First-principles data

Calculations on the carbon-tellurium pair (CSi–TeSi) in diamond cubic Si (Fd3̄m) (charge +1, spin 1/2, about C3v symmetry, nucleus: Si with 4 Si at 2.35 to 2.36 Å, 3.35 Å from the atom with the most spin, mean of 3 alike) with HSE06 (remark: sensitive to the k-mesh) yield an atomic spin population (Voronoi partitioning) of 0.031 electrons, a PAW-sphere s spin population of the atom of 0.003 electrons, a p-projected spin magnetization within the atom's PAW sphere of 0.011 electrons and a d-projected spin magnetization within the atom's PAW sphere of 0.001 electrons. Calculations on the silver interstitial (Agᵢ) in beta-Si₃N₄ (P6₃/m) (charge -2, spin 1/2, about Cs symmetry, nucleus: Si with 4 N at 1.67 to 1.74 Å, 5.55 Å from the atom with the most spin) with PBEsol on HSE06 geometries (remark: this charge is never the stable one) yield an atomic spin population (Voronoi partitioning) of 0.004 electrons. Calculations on the hafnium-vacancy pair (HfLa–VO) in hexagonal La₂O₃ (P3̄m1) (charge -2, spin 3/2, on the O site with 4 La at a mean 2.39 Å, about C3v symmetry, nucleus: La with 6 O at 2.39 to 2.97 Å, with the most spin, mean of 3 alike) with PBEsol on HSE06 geometries (remark: the ground state is unsure) yield an atomic spin population (Voronoi partitioning) of 0.424 electrons. Calculations on the manganese-fluorine pair (Mn_Ga–Fᵢ) in wurtzite GaN (charge +2, spin 1/2, about Cs symmetry, nucleus: F with 2 Ga at 1.91 Å and 1 N at 2.04 Å, part of the defect, 3.1 Å from the atom with the most spin) with r2SCAN on HSE06 geometries (remark: may be spin-contaminated) yield an atomic spin population (Voronoi partitioning) of -0.040 electrons. Calculations on F on C's site next to Ga on Si's site in 4H-SiC (P63mc) (4H polytype, charge +1, spin 1/2, on the hexagonal site of Si and the quasi-cubic site of C, about C1 symmetry, nucleus: Si with 4 C at 1.84 to 1.90 Å, 3.14 Å from the atom with the most spin) with DD-PBE0 on HSE06 geometries (remark: this charge is never the stable one) yield an atomic spin population (Voronoi partitioning) of 0.016 electrons. Calculations on the vacancy-hydrogen pair (V_O–Hᵢ) in zircon (ZrSiO₄) (charge -2, spin 1/2, about C1 symmetry, nucleus: Si with 3 O at 1.70 to 1.72 Å, 2.75 Å from the atom with the most spin) with HSE06 yield an atomic spin population (Voronoi partitioning) of 0.056 electrons, a PAW-sphere s spin population of the atom of -0.006 electrons, a p-projected spin magnetization within the atom's PAW sphere of 0.004 electrons and a d-projected spin magnetization within the atom's PAW sphere of 0.010 electrons. With HSE06, we obtain for Si on Y's site next to a vacancy of Y in cubic Y2O3 (Ia-3) (charge -1, spin 1/2, on the Y site with 6 O at a mean 2.28 Å and the Y site with 6 O at a mean 2.28 Å, about C1 symmetry, nucleus: Y with 6 O at 2.19 to 2.53 Å, 2.19 Å from the atom with the most spin) (remark: this charge is never the stable one) an atomic spin population (Voronoi partitioning) of -0.013 electrons, a PAW-sphere s spin population of the atom of -0.002 electrons, a p-projected spin magnetization within the atom's PAW sphere of -0.007 electrons, a d-projected spin magnetization within the atom's PAW sphere of -0.015 electrons and a f-electron spin density integrated over the atomic PAW sphere of 0.001 electrons. With PBEsol on HSE06 geometries, we obtain for the aluminum-aluminum pair (AlHf–AlHf) in m-HfO₂ (charge -1, spin 1/2, about C1 symmetry, nucleus: Hf with 7 O at 2.02 to 2.32 Å, 2.18 Å from the atom with the most spin) (remark: this charge is never the stable one) an atomic spin population (Voronoi partitioning) of -0.003 electrons. Calculations on O on As's site next to Se on As's site in zinc-blende GaAs (F-43m) (charge +1, spin 1/2, about Cs symmetry, nucleus: As with 4 Ga at 2.45 to 2.47 Å, 10.24 Å from the atom with the most spin) with DD-PBE0 on HSE06 geometries (remark: this charge is never the stable one) yield an atomic spin population (Voronoi partitioning) of 0.005 electrons. Calculations on C on Ge's site next to N on Ge's site in diamond-cubic Ge (Fd-3m) (at the measured lattice, charge -2, spin 1/2, about C1 symmetry, nucleus: Ge with 3 Ge at 2.49 to 2.53 Å, with the most spin) with r2SCAN on HSE06 geometries (remark: probably depends on the cell's size) yield an atomic spin population (Voronoi partitioning) of 0.179 electrons. With r2SCAN on HSE06 geometries, we obtain for the oxygen-hydrogen pair (O_P–Hᵢ) in 3C-GaP (charge +1, spin 1/2, about Cs symmetry, nucleus: P with 4 Ga at 2.33 to 2.36 Å, 2.33 Å from the atom with the most spin, mean of 2 alike) (remark: this charge is never the stable one) an atomic spin population (Voronoi partitioning) of 0.051 electrons. Calculations on vanadium incorporated on the aluminum sublattice in wurtzite AlN (P6₃mc) (charge -1, spin 3/2, about C1 symmetry, nucleus: V with 4 N at 2.06 to 2.11 Å, part of the defect and with the most spin) with HSE06 yield an atomic spin population (Voronoi partitioning) of 2.565 electrons, a PAW-sphere s spin population of the atom of 0.018 electrons, a p-projected spin magnetization within the atom's PAW sphere of 0.035 electrons and a d-projected spin magnetization within the atom's PAW sphere of 2.387 electrons. Calculations on Au on Al's site in α-Al2O3 (R-3c) (charge +1, spin 1/2, about C1 symmetry, nucleus: Au with 6 O at 1.97 to 2.16 Å, part of the defect and with the most spin) with PBEsol on HSE06 geometries yield an atomic spin population (Voronoi partitioning) of 0.386 electrons. With r2SCAN on HSE06 geometries, we obtain for P on Si's site next to a vacancy of Si in HfSiO4 (I41/amd) (charge 0, spin 1/2, about C1 symmetry, nucleus: O with 1 Si at 1.63 Å and 2 Hf at 2.13 to 2.23 Å, 2.66 Å from the atom with the most spin) an atomic spin population (Voronoi partitioning) of 0.020 electrons. With HSE06, we obtain for the silicon-oxygen pair (Si_Hf–Oᵢ) in ordered Hf₀.₅Zr₀.₅O₂ (Pc) (polar orthorhombic phase, Hf and Zr in alternate (001) planes, charge +1, spin 1/2, about C1 symmetry, nucleus: Hf with 7 O at 2.02 to 2.28 Å, 3.1 Å from the atom with the most spin) (remark: this charge is never the stable one) an atomic spin population (Voronoi partitioning) of 0.009 electrons, a p-projected spin magnetization within the atom's PAW sphere of 0.002 electrons and a d-projected spin magnetization within the atom's PAW sphere of 0.005 electrons. Calculations on osmium incorporated on the indium sublattice (OsIn) in bixbyite In₂O₃ (charge +1, spin 1, on the In site with 6 O at a mean 2.18 Å, about Ci symmetry, nucleus: Os with 6 O at 1.99 to 2.05 Å, part of the defect and with the most spin) with PBEsol on HSE06 geometries yield an atomic spin population (Voronoi partitioning) of 1.499 electrons. Calculations on silver incorporated on the silicon sublattice (AgSi) in zinc blende Si₀.₅Ge₀.₅ (an ordered alloy, charge 0, spin 1/2, about Cs symmetry, nucleus: Si with 4 Ge at 2.40 to 2.42 Å, 2.4 Å from the atom with the most spin, mean of 2 alike) with DD-PBE0 on HSE06 geometries (remark: not the lowest state that a search found; not HSE06's ground state; may be spin-contaminated; sensitive to the k-mesh) yield an atomic spin population (Voronoi partitioning) of -0.004 electrons. Calculations on S on O's site in monoclinic ZrO2 (P21/c) (charge -1, spin 1/2, on the O site with 3 Zr at a mean 2.09 Å, about C1 symmetry, nucleus: Zr with 7 O at 2.03 to 2.32 Å, 4.0 Å from the atom with the most spin) with PBEsol on HSE06 geometries yield an atomic spin population (Voronoi partitioning) of 0.035 electrons. With r2SCAN on HSE06 geometries, we obtain for technetium incorporated on the titanium sublattice (TcTi) in tetragonal SrTiO₃ (I4/mcm) (charge +2, spin 1/2, about C1 symmetry, nucleus: Ti with 6 O at 1.89 to 2.01 Å, 3.94 Å from the atom with the most spin) (remark: some of the distortion may be the host's own) an atomic spin population (Voronoi partitioning) of 0.008 electrons. Calculations on the aluminum-fluorine pair (AlSn–FO) in rutile SnO₂ (charge +1, spin 1/2, about Cs symmetry, nucleus: Sn with 6 O at 2.02 to 2.24 Å, 2.24 Å from the atom with the most spin) with PBEsol on HSE06 geometries yield an atomic spin population (Voronoi partitioning) of -0.005 electrons. Calculations on ruthenium incorporated on the titanium sublattice (RuTi) in rutile TiO₂ (P4₂/mnm) (charge +1, spin 3/2, about D2h symmetry, nucleus: Ti with 6 O at 1.90 to 2.00 Å, 3.01 Å from the atom with the most spin, mean of 2 alike) with DD-PBE0 on HSE06 geometries yield an atomic spin population (Voronoi partitioning) of 0.004 electrons. With r2SCAN on HSE06 geometries, we obtain for cadmium at a substitutional site (CdC) in diamond (C) (charge -1, spin 1/2, about C3v symmetry, nucleus: C with 3 C at 1.49 Å and 1 Cd at 1.94 Å, with the most spin) an atomic spin population (Voronoi partitioning) of 0.435 electrons. Calculations on mercury incorporated on the germanium sublattice (HgGe) in tetragonal GeO₂ (charge -1, spin 1/2, about D2h symmetry, nucleus: Ge with 6 O at 1.86 to 1.91 Å, 5.77 Å from the atom with the most spin, mean of 2 alike) with HSE06 yield an atomic spin population (Voronoi partitioning) of 0.000 electrons. With HSE06, we obtain for Cu on B's site in BN (F-43m) (charge 0, spin 1, about C2v symmetry, nucleus: Cu with 4 N at 1.79 to 1.82 Å, part of the defect and with the most spin) an atomic spin population (Voronoi partitioning) of 0.805 electrons, a PAW-sphere s spin population of the atom of -0.007 electrons, a p-projected spin magnetization within the atom's PAW sphere of 0.071 electrons and a d-projected spin magnetization within the atom's PAW sphere of 0.697 electrons.